| Crystal | Symmetry | Theory | Result |
|---|---|---|---|
| Mo5 P3 | P21/m | r²SCAN+rVV10 | V/N 14.3 Å^3/atom |
| Ca1 Fe1 In1 | Pnma | r2SCAN meta-GGA | calculated band gap 0.00 eV |
| Ba2 Ge17 | Fd-3m | r2SCAN meta-GGA | density ρ 4.99 g/cm3; ΔE vs. competing phases 120 meV/atom; crystal binding energy relative to isolated atoms 3.76 eV/atom; density of states at the Fermi level 0.55 per eV per atom |
| Co3 Ga2 Mn1 | Cmmm | r2SCAN meta-GGA | bulk modulus 169 GPa |